First-principles data

MACE-MPA-0 (machine-learned potential) run on tetragonal LaFeCoP₂ [I-4m2] finished: C44 = 46.87 GPa, Poisson's ratio νH in the Hill approximation = 0.326, speed of sound (longitudinal, polycrystalline) = 5.404 km s⁻¹, aggregate shear-wave velocity VS = 2.748 km s⁻¹, elastic Debye temperature θD = 365.9 K
MACE-MPA-0 (machine-learned potential) run on Ba2MgAu [P3m1] finished: C44 = 6.19 GPa, Poisson's ratio νH in the Hill approximation = 0.275, speed of sound (longitudinal, polycrystalline) = 2.107 km s⁻¹, aggregate shear-wave velocity VS = 1.175 km s⁻¹, elastic Debye temperature θD = 110.3 K
PET-MAD-S 1.6+D3(BJ) (machine-learned potential) run on trigonal ordered Zn₀.₇₅Cd₀.₂₅At₂ [P-3m1] finished: C44 = 7.40 GPa, ω_max(Γ) of the simulation cell = 148.1 1/cm, energy relative to the composition-weighted average of CdAt₂ and ZnAt₂ in their P-3m1 forms = 5.320 meV/atom, Poisson's ratio νH in the Hill approximation = 0.304
PET-OMAD-S (machine-learned potential) run on GaAlO3 [R-3] finished: C44 = 101.5 GPa, Poisson's ratio νH in the Hill approximation = 0.276, speed of sound (longitudinal, polycrystalline) = 8.521 km s⁻¹, aggregate shear-wave velocity VS = 4.739 km s⁻¹, elastic Debye temperature θD = 751.7 K
LDA run on cubic MgZrRhCu [F-43m] finished: C44 = 61.23 GPa, Poisson's ratio νH in the Hill approximation = 0.363, speed of sound (longitudinal, polycrystalline) = 5.192 km s⁻¹, aggregate shear-wave velocity VS = 2.409 km s⁻¹, elastic Debye temperature θD = 323.5 K
PET-MAD-S 1.6 (machine-learned potential) run on Sr2OPo [P4/nmm] finished: C44 = 14.04 GPa, Poisson's ratio νH in the Hill approximation = 0.302, speed of sound (longitudinal, polycrystalline) = 3.576 km s⁻¹, aggregate shear-wave velocity VS = 1.903 km s⁻¹, elastic Debye temperature θD = 208.9 K
PET-OMAD-S (machine-learned potential) run on rhombohedral BaRh₂In [R-3m] finished: C44 = 13.72 GPa, Poisson's ratio νH in the Hill approximation = 0.308, speed of sound (longitudinal, polycrystalline) = 3.698 km s⁻¹, aggregate shear-wave velocity VS = 1.946 km s⁻¹, elastic Debye temperature θD = 221.2 K
PET-OMat-S (machine-learned potential) run on tetragonal Hf₄SnPbAs₆ [I-42m] finished: C44 = 35.82 GPa, Poisson's ratio νH in the Hill approximation = 0.287, speed of sound (longitudinal, polycrystalline) = 4.117 km s⁻¹, aggregate shear-wave velocity VS = 2.248 km s⁻¹, elastic Debye temperature θD = 271.5 K